Calculated properties

Q: What does r²SCAN+D3(BJ) give for a rhenium-on-molybdenum substitution (next to 6 S) in MoVS3Te (space group #187) (1 in 6)?
A: The mean density of states in a window of roughly ±0.4 eV centred on EF is 0.415 states/eV per atom, the spin polarization around the Fermi energy is -26.37 %, the total magnetic moment per cell is 5.159 Bohr magnetons and the largest single-site spin moment (m_max) is 0.872 Bohr magnetons.